First-principles data

With r2SCAN, we obtain for a stannite AZTS(110) slab an E_surf of 0.47 J m⁻². Calculations on a tetragonal Pd10Ni8Ti4ScLu(103) slab (P4/mmm) (spin-paired calculation) with r2SCAN yield an E_surf of 2.12 J m⁻². With r2SCAN, we obtain for the (131) surface of Na2HfO3 (C2/m) an E_surf of 0.87 J m⁻². Calculations on a hexagonal Ti3O(20-21) slab (P6/mmm) with r2SCAN yield an E_surf of 2.33 J m⁻². Calculations on the (100) surface of CsSnSe2S (P-1) with r2SCAN+rVV10 yield an E_surf of 0.29 J m⁻². With r2SCAN+rVV10, we obtain for the (100) surface of RbK2BiSe3 (P213) an E_surf of 0.32 J m⁻². With r2SCAN, we obtain for a rhombohedral MoTa14HfAg16O48(10-11) slab (R3) (remark: perhaps lowered by a distortion) an E_surf of 1.26 J m⁻². With r2SCAN+rVV10, we obtain for the (101) surface of SbAs7O20 (P1) an E_surf of 1.13 J m⁻². Calculations on a triclinic Al3Ga8Ca12Si12AsN36(010) slab (P1) with r2SCAN yield an E_surf of 1.44 J m⁻². With r2SCAN+D4, we obtain for the (0001) surface of Bi3S4 (R-3m) an E_surf of 0.12 J m⁻². Calculations on a hexagonal AlVNb13B30(0001) slab (P-6m2) with r2SCAN yield an E_surf of 2.20 J m⁻². With PBEsol, we obtain for the (11-23) surface of Zr4W3Re5 (R-3m) an E_surf of 3.20 J m⁻². Calculations on the (21-30) surface of Ba2SrAgAsTe2 (P63/mmc) with r2SCAN+rVV10 (remark: perhaps lowered by a distortion) yield an E_surf of 0.72 J m⁻². With r2SCAN, we obtain for a trigonal W7HfN12(2-1-14) slab (P-31m) an E_surf of 2.24 J m⁻². With r2SCAN+U+rVV10, we obtain for the (112) surface of Cu(NO3)2 (P41212) an E_surf of 0.13 J m⁻². With r2SCAN+rVV10, we obtain for the (111) surface of pyrochlore Pb2Ta2O7 (Fd-3m) an E_surf of 0.85 J m⁻². With PBEsol, we obtain for the (0001) surface of Ti5Si3 (P63/mcm) an E_surf of 2.28 J m⁻². Calculations on the (21-31) surface of LaSi2 (P6/mmm) with r2SCAN yield an E_surf of 0.78 J m⁻². Calculations on the (010) surface of NaSr23MnW7N32 (Cm) (no spin) with r2SCAN (remark: perhaps lowered by a distortion) yield an E_surf of 1.16 J m⁻². Calculations on a hexagonal CoTc3(20-21) slab (P6_3/mmc) (spin-paired calculation) with r2SCAN yield an E_surf of 3.13 J m⁻². Calculations on the (102) surface of Nb2Fe2GeSi (Pmc21) with r2SCAN yield an E_surf of 2.01 J m⁻². Calculations on a tetragonal NiPb15S32(112) slab (I4) (spin-paired calculation) with r2SCAN yield an E_surf of 0.28 J m⁻². With r2SCAN+rVV10, we obtain for the (0001) surface of GeS2 (R-3m) an E_surf of 0.14 J m⁻². With r2SCAN, we obtain for a thortveitite-type scandium digermanate(20-1) slab an E_surf of 1.10 J m⁻². Calculations on a cubic zinc orthoperiodate(211) slab (Pn-3) with r2SCAN (remark: may be polar) yield an E_surf of 1.12 J m⁻². Calculations on an orthorhombic BeZnTe2(110) slab (Pna2_1) with r2SCAN+rVV10 yield an E_surf of 0.47 J m⁻². With r2SCAN+U+rVV10, we obtain for a tetragonal Au2CuO4(110) slab (I4_1/a) an E_surf of 1.56 J m⁻². With r2SCAN, we obtain for the (10-11) surface of Mn9Pd10Ge8 (R3) an E_surf of 1.07 J m⁻². With r2SCAN+rVV10, we obtain for the (110) surface of TeO2 (P212121) an E_surf of 0.48 J m⁻². With r2SCAN, we obtain for a monoclinic Mn4Cr4Mo4Si23(401) slab (C2) (spin-paired calculation) an E_surf of 1.97 J m⁻². Calculations on an orthorhombic Mg4CuO5(210) slab (Pnnm) with r2SCAN yield an E_surf of 1.17 J m⁻². Calculations on the (201) surface of Ba2HfTaO6 (P4/mmm) with r2SCAN yield an E_surf of 1.26 J m⁻².